- hydroxylated anatase TiO2(001), with 4.7 terminal OH per nm², recoil ejection of H from the surface, kick along the outward normal to the H atom, which has 1 H-O bond to the surface and is outermost, 1.28 nm² cell at 0 K: r2SCAN (remark: not checked against measurements) energy to remove a neutral H atom to infinity without relaxation 5.32 eV
- hydroxylated monoclinic HfO2(001), with 7.6 bridging OH per nm², then modified (added HCl: 0.9 per nm²), recoil ejection of Cl from the surface, kick along the outward normal to the Cl atom, which has 1 Cl-Hf bond to the surface and is outermost, 1.06 nm² cell at 0 K: r²SCAN+rVV10 on r²SCAN geometries (remark: not checked against measurements) energy to remove a neutral Cl atom to infinity without relaxation 5.78 eV
- initially bare TiN(100), then modified (added O: 22.4 per nm²), recoil ejection of Ti from the surface, kick along the outward normal to the Ti atom, which has 5 Ti-O bonds to the surface and lies 2.15 Å below the highest atom, 0.71 nm² cell at 0 K: r2SCAN (remark: not checked against measurements; the free atom's calculated spin isn't the real one's) energy to remove a neutral Ti atom to infinity without relaxation 14.54 eV
- rearranged form of amorphous Si3N4 with NH2 and NH, then modified (added HCl: 3.4 per nm²), recoil ejection of Cl from the surface, kick along the outward normal to the Cl atom, which has no covalent bonds to the surface and lies 1.36 Å below the highest atom, 1.16 nm² cell at 0 K: r²SCAN+rVV10 on r²SCAN geometries (remark: not checked against measurements; it's an ion on the surface but leaves neutral, so this includes moving an electron; a learned potential made the glass) energy to remove a neutral Cl atom to infinity without relaxation 5.39 eV
- clean Ru(0001) surface after addition of 15.9 O/nm², recoil ejection of O from the surface, kick along the outward normal to the O atom, which has 3 O-Ru bonds to the surface and is outermost, 0.76 nm² cell at 0 K: RPBE on r²SCAN geometries (remark: the same calculation in r2SCAN missed its lab check on differences between elements' cohesive energies) energy to remove a neutral O atom to infinity without relaxation 4.10 eV
- HF-dosed clean amorphous InGaZnO4, 7.7 HF/nm², recoil ejection of H2O from the surface, kick along the outward normal to the group H2O as a whole, which has 1 O-Zn bond to the surface and whose O lies 0.65 Å below the highest atom, 1.16 nm² cell at 0 K: HSE06 on r²SCAN geometries (remark: not checked against measurements; a learned potential made the glass) unrelaxed removal energy of neutral H2O (all atoms fixed) 1.50 eV
- clean Al(110) surface after addition of 2.2 Br/nm², recoil ejection of Br from the surface, kick along the outward normal to the Br atom, which has 1 Br-Al bond to the surface and is outermost, 0.90 nm² cell at 0 K: PBEsol on r²SCAN geometries (remark: the same calculation in r2SCAN missed its lab check on differences between elements' cohesive energies) energy to remove a neutral Br atom to infinity without relaxation 3.41 eV
- OH-terminated a-Al2O3, reconstructed, then dosed with HF at 1.8 nm⁻², recoil ejection of AlF2 from the surface, kick along the outward normal to the group AlF2 as a whole, which has 2 Al-O bonds to the surface and whose Al lies 1.68 Å below the highest atom, 1.11 nm² cell at 0 K: r²SCAN+rVV10 on r²SCAN geometries (remark: not checked against measurements; a learned potential made the glass) unrelaxed removal energy of neutral AlF2 (all atoms fixed) 8.60 eV
- initially bare Ge(100), with buckled dimers (p(2×2)), then modified (added Br: 4.7 per nm²), recoil ejection of Br from the surface, kick along the outward normal to the Br atom, which has 1 Br-Ge bond to the surface and is outermost, 1.28 nm² cell at 0 K: RPBE on r²SCAN geometries (remark: the same calculation in r2SCAN missed its lab check on differences between elements' cohesive energies) energy to remove a neutral Br atom to infinity without relaxation 2.68 eV
- clean W(110) surface after addition of 7.1 Cl/nm², recoil ejection of W from the surface, kick along the outward normal to the W atom, which has 10 W-W and 2 W-Cl bonds to the surface and lies 1.93 Å below the highest atom, 0.85 nm² cell at 0 K: RPBE on r²SCAN geometries (remark: the same calculation in r2SCAN missed its lab check on differences between elements' cohesive energies; the free atom's calculated spin isn't the real one's) energy to remove a neutral W atom to infinity without relaxation 8.55 eV
- initially bare Cu(111), then modified (added S: 1.5 per nm²), recoil ejection of S from the surface, kick along the outward normal to the S atom, which has 3 S-Cu bonds to the surface and is outermost, 0.66 nm² cell at 0 K: PBEsol on r²SCAN geometries (remark: the same calculation in r2SCAN missed its lab check on differences between elements' cohesive energies) energy to remove a neutral S atom to infinity without relaxation 4.99 eV
- clean Mo(110) surface after addition of 21.5 H/nm², recoil ejection of MoH from the surface, kick along the outward normal to the group MoH as a whole with ligands that it shared with its neighbours, which has 10 Mo-Mo, 3 Mo-H and 1 H-Mo bonds to the surface and whose Mo lies 1.17 Å below the highest atom, 0.84 nm² cell at 0 K: PBEsol on r²SCAN geometries (remark: the same calculation in r2SCAN missed its lab check on differences between elements' cohesive energies) unrelaxed removal energy of neutral MoH (all atoms fixed) 10.62 eV
- 2×1 reconstructed Si0.5Ge0.5(100) surface, each dimer atom bearing one H, with Cl substituted for H at a density of 3.3 per square nanometre, recoil ejection of SiCl from the surface, kick along the outward normal to the group SiCl as a whole, which has 3 Si-Ge bonds to the surface and whose Si lies 1.93 Å below the highest atom, 1.22 nm² cell at 0 K: PBEsol on r²SCAN geometries (remark: not checked against measurements) unrelaxed removal energy of neutral SiCl (all atoms fixed) 5.80 eV
- α-cristobalite SiO2(101) with 4.9 ≡Si–OH per nm² and 0.6 added HF per nm², recoil ejection of SiF from the surface, kick along the outward normal to the group SiF as a whole, which has 3 Si-O bonds to the surface and whose Si lies 3.13 Å below the highest atom, 1.63 nm² cell at 0 K: PBEsol on r²SCAN geometries (remark: not checked against measurements) unrelaxed removal energy of neutral SiF (all atoms fixed) 16.44 eV
- Si(111), with one H on each top Si atom, then modified (added HCl: 3.5 per nm²), recoil ejection of Cl from the surface, kick along the outward normal to the Cl atom, which has 1 Cl-Si bond to the surface and is outermost, 1.15 nm² cell at 0 K: r2SCAN (remark: this method missed its lab check on differences between elements' cohesive energies) energy to remove a neutral Cl atom to infinity without relaxation 4.39 eV
- AlN(0001), with NH2 on three in four of the top Al atoms and NH3 on the rest, then modified (NH2 replaced by F: 1.0 per nm²), recoil ejection of F from the surface, kick along the outward normal to the F atom, which has 1 F-Al bond to the surface and lies 0.80 Å below the highest atom, 1.00 nm² cell at 0 K: HSE06 on r²SCAN geometries (remark: not checked against measurements) energy to remove a neutral F atom to infinity without relaxation 7.13 eV